Calculated properties

ZnCd3SSeTe2 (space group Pm)
functional: Stillinger-Weber (force field)
mean atomic volume: 29 Å^3/atom